DFT results

Task: estimate the OFR2 result for Ti substituting for Tl in Li2AgTlCl6 (R3) (1 in 4) (remark: doubtful: it includes the strain energy of another functional's geometry).
Answer: substitution energy -3.83 eV

Q: What does OFR2 give for Pt_Ir in Mg3TaIr4 (P4/mmm, tetragonal) (1-in-16 replacement) (remark: doubtful: it includes the strain energy of another functional's geometry)?
A: The substitution energy is -0.54 eV.

Task: estimate the DFT-LDA result for As_Se (site 2 of 7) in GeGa4Se7 (Pc, monoclinic) (1-in-28 replacement) (remark: doubtful: it includes the strain energy of another functional's geometry).
Answer: substitution energy 1.69 eV

Q: What does vdW-DF give for Zn_In in wolframite InTaO4 (P2/c, monoclinic) (1-in-4 replacement) (remark: doubtful: it includes the strain energy of another functional's geometry)?
A: The substitution energy is 2.01 eV.

Task: estimate the DFT-LDA result for S_O (3-fold site) in LuBiO4 (C2/c, monoclinic) (1-in-16 replacement) (remark: doubtful: it includes the strain energy of another functional's geometry).
Answer: substitution energy 3.52 eV

Q: What does BEEF-vdW give for Ga_Zn (site 1 of 2) in La5Zn3 (P4/mmm, tetragonal) (1-in-12 replacement) (remark: doubtful: it includes the strain energy of another functional's geometry)?
A: The substitution energy is -0.38 eV.

Task: estimate the HSE06+D3(BJ) result for Sc_Mo (site 1 of 2) in TiMo2VS8 (P3m1, trigonal) (1-in-6 replacement) (remark: doubtful: it includes the strain energy of another functional's geometry).
Answer: substitution energy 0.18 eV

Task: estimate the MACE-MPA-0 (machine-learned potential) result for Ag_In (site 2 of 3) in Pt3In2 (P6_3/mmc, hexagonal) (1-in-16 replacement).
Answer: substitution energy 1.37 eV

Task: estimate the HSE result for Sn_Ga (site 4 of 6) in Ga3AlN3As (Pm, monoclinic) (1-in-12 replacement).
Answer: substitution energy 1.24 eV

Q: What does GGA-PBEsol give for S_O (6-fold site) in CsNaTiO3 (Cmcm, orthorhombic) (1-in-18 replacement) (remark: doubtful: it relaxed to a cell whose proportions differ from the given one's by over 8%)?
A: The substitution energy is 2.91 eV.

Task: estimate the DFT-LDA result for Bi_Te (site 2 of 3) in Mo4S2Se3Te3 (P1, triclinic) (1-in-6 replacement) (remark: doubtful: it includes the strain energy of another functional's geometry).
Answer: substitution energy 1.23 eV

Task: estimate the r2SCAN+rVV10 result for Au substituting for Bi in rhombohedral BiFeO3 (R3c) (1 in 8) (remark: doubtful: it includes the strain energy of another functional's geometry).
Answer: substitution energy 4.47 eV

Task: estimate the r²SCAN result for Cl substituting for C (next to 3 Ti and 3 V) in Ti4VAl2C3 (R-3m) (1 in 12).
Answer: substitution energy 2.65 eV

Task: estimate the HSE result for Br substituting for Se (next to 6 Pb) in PbSnSe2 (R-3m) (1 in 16).
Answer: substitution energy 0.26 eV

Q: What does r²SCAN give for Ba_Cs in Cs2KMoF6 (Fm-3m, cubic) (1-in-6 replacement)?
A: The substitution energy is 0.86 eV.

Task: estimate the HSE result for Al_Sn (site 1 of 3) in Sn3Si5 (Pm, monoclinic) (1-in-12 replacement) (remark: doubtful: it includes the strain energy of another functional's geometry).
Answer: substitution energy 0.42 eV

Task: estimate the HSE result for Pd_Ag in Au5AgGa2 (I4/mcm, tetragonal) (1-in-4 replacement).
Answer: substitution energy -0.44 eV

Task: estimate the r2SCAN+rVV10 result for S_N (site 5 of 6) in Hf3Zr2TaN6 (P3m1, trigonal) (1-in-24 replacement).
Answer: substitution energy 2.65 eV

Q: What does rev-vdW-DF2 give for Cl substituting for Te (site 1 of 5) in Ga7Te10 (R32) (1 in 20) (remark: doubtful: it includes the strain energy of another functional's geometry)?
A: The substitution energy is -0.48 eV.

Task: estimate the r2SCAN+D3(BJ)-ATM result for Ga_Si in gamma-Y2Si2O7 (1-in-8 replacement).
Answer: substitution energy 6.16 eV

Task: estimate the r2SCAN+SOC result for Y_Zr in ZrMoAl6 (P4/mmm, tetragonal) (1-in-4 replacement).
Answer: substitution energy 1.13 eV

Task: estimate the SevenNet-0 (machine-learned potential) result for P substituting for S in Cu3NbS2Te2 (Cmm2) (1 in 8).
Answer: substitution energy 1.13 eV

Q: What does r²SCAN give for Ga_In (14-fold site) in SrCaLa2In4 (R-3m, rhombohedral) (1-in-16 replacement)?
A: The substitution energy is 0.17 eV.

Task: estimate the r2SCAN+D3(BJ)-ATM result for S_O in Hf3ZrO (Pm-3m, cubic) (1-in-8 replacement).
Answer: substitution energy 2.87 eV